DFT results

With DFT-PBEsol, we obtain for Pd2Cu3Ga8 in Cmmm a θ_D^el of 258.7 K.

With r2SCAN+D3(BJ)-ATM, we obtain for the (010) surface of Y6GaTe5 in C2/m (12.8 Å slab) a computed VBM–CBM gap of 0.00 eV.

Calculations on Al4Zr2C5 in R-3m with DFT-r2SCAN yield a density of electronic states g(E) within roughly 0.4 eV on either side of the Fermi level of 0.153 states/eV per atom.

Calculations on the (11-20) surface of Rb2NaRhBr6 in P-3m1 (11.0 Å slab) with DFT-PBEsol yield an E_surf of 0.14 J m-2.

Calculations on the (010) surface of LuO2 in C2/m (3.6 Å film) with DFT-PBEsol yield a VBM depth below vacuum of 4.90 eV.

With DFT-r2SCAN, we obtain for Gd incorporated on the La sublattice in LaCoC in P4_2/mmc (1 in every 8 substituted) a spin polarisation near the Fermi level of -35.01 % and a largest local spin magnetic moment μ_spin of 6.973 μ_B.

With DFT (LDA), we obtain for In incorporated on the Sn sublattice in Mg4Au2Sn in R-3m (1 in every 4 substituted) (remark: doubtful: it includes the strain energy of another functional's geometry) a substitutional energy of -0.10 eV.

With BEEF-vdW, we obtain for Ir3Rh3Al8 in Pm an average volume per atom of 15.1 Å^3/atom.